Calculated properties

[PET-MAD-S 1.6 (machine-learned potential)] cubic antiperovskite Ca3SnO, substitutional Cl impurity at the Sn site, 1-in-7 replacement: energy of substitution = 0.70 eV
[GGA-PBEsol] HfNb2Ga2 intermetallic (space group P4/mbm): compression modulus = 164 GPa
[EAM (force field)] Pd6Ag2Cu3 (space group R-3m): compression modulus = 156 GPa
[r²SCAN] barium gold phosphide (Ba8Au2P) (space group C2/m), (100)-oriented surface, slab thickness = 13.2 Å: electronic DOS in a window of about ±0.2 eV centered on the Fermi energy = 0.882 states/eV per atom